formula & space group & theory & result & experiment \\
\hline
HfBeF6 & Fm-3m & PBE0 & volume 13.2 Å³ per atom & - \\
ZrI2 & P-1 & r²SCAN+D3 & calculated band gap 0.32 eV & ZrI2 (α (β-MoTe2 type), P21/m): band gap 0.1 eV (approximate, electrical) \\